Simulation summary

Measurements on SrSe (Fm-3m) find a zone-centre TO phonon of 141 cm⁻¹. With r2SCAN+rVV10, harmonic, we obtain for rock-salt SrSe (space group Fm-3m) a lowest zone-centre optical mode frequency calculated with r2SCAN (negative if imaginary) of 141 cm⁻¹, an ω_max(Γ) (r2SCAN, no LO-TO splitting) of 141 cm⁻¹, a softest cell-doubling zone-boundary phonon in r2SCAN (imaginary frequencies given as negative) of 69 cm⁻¹, a largest imaginary phonon frequency (r2SCAN, given as negative, 0 if none) of 0 cm⁻¹, an ω_max (r2SCAN) of 206 cm⁻¹ and an average phonon frequency ⟨ω⟩ calculated with r2SCAN of 120 cm⁻¹.
Calculations on ilmenite NaNbO₃ with r2SCAN, harmonic yield a lowest zone-centre optical mode frequency calculated with r2SCAN (negative if imaginary) of 166 cm⁻¹, an ω_max(Γ) (r2SCAN, no LO-TO splitting) of 795 cm⁻¹, a softest cell-doubling zone-boundary phonon in r2SCAN (imaginary frequencies given as negative) of 64 cm⁻¹, a largest imaginary phonon frequency (r2SCAN, given as negative, 0 if none) of 0 cm⁻¹, an ω_max (r2SCAN) of 813 cm⁻¹ and an average phonon frequency ⟨ω⟩ calculated with r2SCAN of 356 cm⁻¹.
With r2SCAN, harmonic, we obtain for orthorhombic S₂Sc₄Si (space group Cmcm, orthorhombic) a lowest zone-centre optical mode frequency calculated with r2SCAN (negative if imaginary) of -62 cm⁻¹, an ω_max(Γ) (r2SCAN, no LO-TO splitting) of 390 cm⁻¹, a softest cell-doubling zone-boundary phonon in r2SCAN (imaginary frequencies given as negative) of -68 cm⁻¹, a largest imaginary phonon frequency (r2SCAN, given as negative, 0 if none) of -68 cm⁻¹ and an ω_max (r2SCAN) of 391 cm⁻¹.
Calculations on MoZn3 (space group Pm-3m) with r2SCAN, harmonic yield a lowest zone-centre optical mode frequency calculated with r2SCAN (negative if imaginary) of 166 cm⁻¹, an ω_max(Γ) (r2SCAN, no LO-TO splitting) of 252 cm⁻¹, a softest cell-doubling zone-boundary phonon in r2SCAN (imaginary frequencies given as negative) of 110 cm⁻¹, a largest imaginary phonon frequency (r2SCAN, given as negative, 0 if none) of 0 cm⁻¹, an ω_max (r2SCAN) of 267 cm⁻¹ and an average phonon frequency ⟨ω⟩ calculated with r2SCAN of 176 cm⁻¹.